zinc-blende SiGe in F-43m, Ga–H defect pair (Ga_Si–H_i), an ordered alloy, charge -1, spin 1/2, about Cs symmetry, nucleus: Ge with 4 Si at 2.39 to 2.40 Å, 5.8 Å from the atom with the most spin, mean of 2 alike | r2SCAN on HSE06 geometries (remark: this charge is never the stable one; probably depends on the cell's size; the isotropic part lacks core polarization) | isotropic ⁷³Ge hyperfine constant: -16.8 MHz | ⁷³Ge anisotropic hf coupling A_aniso (A∥ = A_iso + 2A_aniso): -0.26 MHz
α-quartz GeO2, F–Y defect pair (F_O–Y_Ge), charge -1, spin 1/2, about C1 symmetry, nucleus: Ge with 3 O at 1.77 to 1.79 Å, with the most spin | HSE06 hybrid DFT (remark: this charge is never the stable one; the isotropic part lacks core polarization) | isotropic ⁷³Ge hyperfine constant: -642 MHz | ⁷³Ge anisotropic hf coupling A_aniso (A∥ = A_iso + 2A_aniso): -17.7 MHz
alpha-Ge, S–vacancy defect pair (S_Ge–V_Ge), at the measured lattice, charge -1, spin 1/2, about Cs symmetry, nucleus: Ge with 3 Ge at 2.48 to 2.53 Å, with the most spin, mean of 2 alike | PBEsol on HSE06 geometries (remark: probably depends on the cell's size; sensitive to the k-mesh; the isotropic part lacks core polarization) | isotropic ⁷³Ge hyperfine constant: -126 MHz | ⁷³Ge anisotropic hf coupling A_aniso (A∥ = A_iso + 2A_aniso): -4.22 MHz